Computed values

HSE12s run on ZrW2O8, sheet finished: ionisation energy = 10.47 eV